the gas-phase dissociative ionization e⁻ + SiCl2(NCO) → SiCl2 + NCO⁺ + 2 e⁻
functional: PBE0-D3(BJ)//ωB97X-D3(BJ)
remark: not checked against measurements
0 K thermochemical threshold energy: 15.02 eV

gas-phase dissociative ionization e⁻ + Rh(acac) → Rh⁺ + acac + 2 e⁻, acac: acetylacetonato
functional: B2GP-PLYP-D3(BJ)//ωB97X-D3(BJ)
remark: not checked against measurements; a ground state's spin is unsure; an atom's spin-orbit lowering may be too small
0 K thermochemical threshold energy: 10.72 eV

gas-phase dissociative ionization e⁻ + nOctSH → CH3CH2CH2CH2CH2CH2CH2CHSH + H⁺ + 2 e⁻, parent molecule: 1-octanethiol
functional: B2GP-PLYP-D3(BJ)//ωB97X-D3(BJ)
remark: not checked against measurements
0 K thermochemical threshold energy: 17.45 eV

the gas-phase dissociative electron attachment e⁻ + SeCl(NH2) → SeCl + NH2⁻
functional: B2GP-PLYP-D3(BJ)//ωB97X-D3(BJ)
remark: not checked against measurements
0 K thermochemical threshold energy: 1.90 eV

gas-phase reaction e + GeHFCl → GeHCl + F⁺ + 2e
functional: r2SCAN-D4//ωB97X-D3(BJ)
remark: not checked against measurements
0 K thermochemical threshold energy: 21.54 eV

gas-phase dissociative ionization e⁻ + GeCl2(PMe3) → GeCl(PMe3)⁺ + Cl + 2 e⁻
functional: r2SCAN-D4//ωB97X-D3(BJ)
remark: not checked against measurements
0 K thermochemical threshold energy: 10.11 eV

formation of the CH2F⁺/I⁻ ion pair in electron collisions with free CH2FI molecules
functional: ωB97M-V//ωB97X-D3(BJ)
remark: not checked against measurements
0 K thermochemical threshold energy: 8.22 eV

fragmentation of an isolated Pt(CO)2(PH3) molecule into Pt(CO)(PH3)⁻ and CO upon electron attachment
functional: ωB97M-V//ωB97X-D3(BJ)
remark: not checked against measurements
0 K thermochemical threshold energy: 0.89 eV

gas-phase dissociative ionization e⁻ + CF3CH2 → CH2=CF2 + F⁺ + 2 e⁻, parent molecule: 2,2,2-trifluoroethyl radical
functional: CCSD(T)//ωB97X-D3(BJ)
remark: not checked against measurements
0 K thermochemical threshold energy: 19.94 eV

gas-phase dissociative ionization e⁻ + MoO(OEt) → Mo(OEt)⁺ + O + 2 e⁻
functional: B2GP-PLYP-D3(BJ)//ωB97X-D3(BJ)
remark: not checked against measurements
0 K thermochemical threshold energy: 13.88 eV

gas-phase ion-pair formation e⁻ + SiH2(OMe2) → SiH2⁻ + Me2O⁺ + e⁻
functional: B2GP-PLYP-D3(BJ)//ωB97X-D3(BJ)
remark: not checked against measurements
0 K thermochemical threshold energy: 9.64 eV

the gas-phase dissociative electron attachment e⁻ + Me2S2 → CH3SSCH2 + H⁻, parent molecule: dimethyl disulfide
functional: PBE0-D3(BJ)//ωB97X-D3(BJ)
remark: not checked against measurements
0 K thermochemical threshold energy: 3.31 eV

gas-phase dissociative electron attachment e⁻ + nHexNH2 → CH3CH2CH2CH2CH2CH2⁻ + NH2, parent molecule: hexylamine
functional: r2SCAN-D4//ωB97X-D3(BJ)
remark: not checked against measurements
0 K thermochemical threshold energy: 3.38 eV

dissociative ionization channel Fe(allyl)(g) + e⁻ → Fe(g) + allyl⁺(g) + 2 e⁻
functional: CCSD(T)//ωB97X-D3(BJ)
remark: not checked against measurements; a ground state's spin is unsure
0 K thermochemical threshold energy: 9.42 eV

gas-phase dissociative electron attachment e⁻ + ScHEt2 → ScHEt⁻ + C2H5
functional: CCSD(T)//ωB97X-D3(BJ)
remark: not checked against measurements
0 K thermochemical threshold energy: 2.21 eV

gas-phase dissociative electron attachment e⁻ + SbH2(OMe) → SbH(OMe)⁻ + H
functional: CCSD(T)//ωB97X-D3(BJ)
remark: not checked against measurements
0 K thermochemical threshold energy: 1.50 eV

the gas-phase dissociative ionization e⁻ + W(PF3)2 → W(PF3) + PF3⁺ + 2 e⁻
functional: PBE0-D3(BJ)//ωB97X-D3(BJ)
remark: not checked against measurements; a ground state's spin is unsure
0 K thermochemical threshold energy: 12.93 eV

gas-phase electron–SbBr3 collision process yielding the SbBr2⁺ fragment ion, a neutral Br atom and 2 free electrons
functional: ωB97M-V//ωB97X-D3(BJ)
remark: not checked against measurements
0 K thermochemical threshold energy: 10.78 eV

dissociative electron attachment to gas-phase Al(O2CH)3 yielding rearranged Al(O2CH)2⁻ and O2CH
functional: PBE0-D3(BJ)//ωB97X-D3(BJ)
remark: not checked against measurements
0 K thermochemical threshold energy: 4.23 eV

gas-phase dissociative ionization e⁻ + WO2(NMe2)2 → WO2(NMe2) + NMe2⁺ + 2 e⁻
functional: PBE0-D3(BJ)//ωB97X-D3(BJ)
remark: not checked against measurements; a ground state's spin is unsure; the ion is taken intact, though it has a lower isomer
0 K thermochemical threshold energy: 12.46 eV

formation of the HCHO⁺/H⁻ ion pair in electron collisions with free OCH3 molecules, parent molecule: methoxy radical
functional: B2GP-PLYP-D3(BJ)//ωB97X-D3(BJ)
remark: not checked against measurements
0 K thermochemical threshold energy: 11.18 eV

gas-phase dissociative ionization e⁻ + MeOCH2CH2OMe → CH3OCHCH2OCH3 + H⁺ + 2 e⁻, parent molecule: 1,2-dimethoxyethane
functional: ωB97M-V//ωB97X-D3(BJ)
0 K thermochemical threshold energy: 17.42 eV

gas-phase electron–GeH3(NCO) collision process yielding the GeH2(NCO)⁺ fragment ion, a neutral H atom and 2 free electrons
functional: r2SCAN-D4//ωB97X-D3(BJ)
remark: not checked against measurements
0 K thermochemical threshold energy: 11.29 eV

the gas-phase dissociative ionization e⁻ + InMe(NCO) → In(NCO)⁺ + CH3 + 2 e⁻
functional: CCSD(T)//ωB97X-D3(BJ)
remark: not checked against measurements
0 K thermochemical threshold energy: 9.93 eV